DFT results

harmonic transition-state theory on RPBE//rev-vdW-DF2 gives C2H5* + O* -> CH3CH* + OH* on Mo (111) a log10(kf/s⁻¹) at 200 °C, per site at unit coverages of 4.0, a log10(kf/s⁻¹) at 300 °C, per site at unit coverages of 5.6, a log10(kf/s⁻¹) at 400 °C, per site at unit coverages of 6.7 and a log10 of the reverse reaction rate per site in s⁻¹ at unit coverages and 300 °C of 7.7.
harmonic transition-state theory on optB88-vdW//rev-vdW-DF2 predicts that the reaction Ru(tmm)(CO)3* → Ru(CH2C(CH)CH2)(CO)3* + H* on Ru(0001) precovered with 10.1 O per nm² (1.59 nm² cell, tmm: trimethylenemethane) (remark: the same calculation in rev-vdW-DF2 missed its lab check on clean surfaces' barriers; may be too fast, as any rise to the separated fragments isn't counted) has a 200 °C forward rate constant, log10(k/s⁻¹) of 2.7, a 300 °C forward rate constant, log10(k/s⁻¹) of 4.5, a 400 °C forward rate constant, log10(k/s⁻¹) of 5.7 and a log10 γ (reaction probability per gas-phase collision with the surface, no blocking by the layer, 300 °C) of -2.4.